Calculated properties

With PET-OMat-S (machine-learned potential), we obtain for WMoSi4 [C2/m] (-1% uniaxial strain along [100]) a volume of 14 Å³/atom.

With r2SCAN, we obtain for In5Al3N8 [C2/m] (+0.5% biaxial strain in the (010) plane) a hole mass (harmonic mean over directions) of 0.697 m_e, an energy relative to the unstrained cell of 0.686 meV/atom and a mean in-plane stress, positive in tension of 2.261 GPa.

With r2SCAN, we obtain for ordered Ge$_{0.75}$Si$_{0.25}$ [#187] a volume of 22 Å³/atom.

With optB88-vdW, we obtain for NaLaTi2O6 [I-42m] (at 4 GPa) (remark: doubtful) a mean electron effective mass of 0.70 m_e.

Calculations on Ir6PbGe [P-6m2] with optB88-vdW (remark: doubtful) yield a density of states within about 0.2 eV of the Fermi level of 0.631 states/eV per atom.

With vdW-DF-C09, we obtain for wurtzite BeTe [P63mc] (-1.5% biaxial strain in the (0001) plane) a volume of 22 Å³/atom.

Calculations on ordered W$_{0.5}$Mo$_{0.5}$O$_3$ [#99] with HSE06@PBE yield a theoretical band gap of 1.8 eV.

Calculations on a sheet of Ba3SnO4 (+2% uniaxial strain along a shortest lattice vector, other dimensions held) with PBEsol yield an energy relative to the unstrained cell of 1.221 meV/atom and a uniaxial stress, positive in tension of 0.562 N/m.

Calculations on defect chalcopyrite CdIn2Te4 [I-4] (on the lattice of CdGa2Te4) with WC yield a theoretical smallest direct gap of 0.797 eV. As measured, unstrained CdIn2Te4 (I-4) has a smallest direct gap of 1.25 eV (293 K, unpolarized, optical absorption).

With HSE06, we obtain for perovskite potassium nickel trifluoride a net magnetic moment of 0.0 μB/atom.

Calculations on Co$_2$ZrSi$_2$ [#139] (-2% isotropic strain within the (110) plane) with PBE yield a strain normal to the (110) plane of 1.304 %.

With r2SCAN, we obtain for YNbCS [#160] (at 1.5 GPa) a lattice constant a of 3.446 Å, a lattice constant c of 18.39 Å, a density of 5.951 g/cm³, a mean distance to the nearest neighbour of 2.384 Å, a shortest distance from S to its first shell of neighbours of 2.610 Å and a longest distance from S to its first shell of neighbours of 2.814 Å.